Compound; Space group; Functional; Debye temperature from elastic wave velocities [K]
LaLu₂Zn; P4mm, No. 99; PBEsol; 203.0
InAl3Sb2As2; Amm2; SevenNet-0 (machine-learned potential); 237.1